Calculated properties

[DFT-PBEsol] baddeleyite TiO₂, As_Ti center, 12.5% As doping: lattice constant a = 4.801 Å, lattice constant b = 4.832 Å, lattice constant c = 5.051 Å, mean distance from the doped site to its 7 nearest neighbours = 2.051 Å, change in volume per atom = 1.106 %
[DFT (r2SCAN)] ZrTa₃C₄ (Pmmm), neutral Vac_Ta center (site 2 of 2), pure-element reservoirs, 32-atom supercell (remark: doubtful): formation energy = 4.85 eV
[DD-RSH-CAM] Ba₄Ti₃O₁₀ (Fmm2), H_O center (site 2 of 4), sublattice concentration 1/20 (remark: doubtful): calculated widest gap near the Fermi level = 3.237 eV, net spin moment of the cell = 0.500 μB, largest spin moment on one atom = 0.108 μB
[r²SCAN+rVV10] CsCdAs (P4/nmm), (100) surface, 11.5 Å film: calculated band gap = 0.61 eV
[AM05] Au₄Ag₃Al (P4/mmm), neutral Vac_Ag center (site 1 of 2), pure-element reservoirs, 32-atom supercell (remark: doubtful: it includes the strain energy of another functional's geometry): formation energy = 1.16 eV
[hybrid DFT (HSE06)] Sc₄Ru₂PdGa (112̄0) (R3̄m), 6.8 Å thick: calculated band gap = 0.00 eV
[PET-OMAD-S (machine-learned potential)] LaIrIn4 (Pmma): volume = 22.9 Å³ per atom
[hybrid DFT (HSE06)] LiSrP (P6̄m2): calculated widest gap near the Fermi level = 1.430 eV, calculated gap between filled and empty levels = 1.430 eV
[DFT-PBEsol] In3Ga2P5 (Imm2): bulk modulus = 73 GPa
[r²SCAN-L] Sc4NiCu2Ga (R-3m), (11-20) surface, 11.4 Å film (remark: doubtful: it includes the strain energy of another functional's geometry): surface energy = 1.31 J/m²
[HISS] Ga₄P₃As (R3m), neutral P_As center (site 1 of 2), 48-atom simulation cell: calculated widest gap near the Fermi level = 2.310 eV, calculated gap between filled and empty levels = 2.310 eV [experiment: GaP0.75As0.25 (alloy, F-43m): band gap = 2.12 eV (300 K, indirect, single-crystal epitaxial film, optical measurement)]
[DFT (r2SCAN)] CaRuGa₂ (010) (Pnma), 10.2 Å thick: mean distance to the nearest neighbour = 2.586 Å, distance between the film's outermost nuclei = 9.318 Å, shortest distance between two atoms = 2.411 Å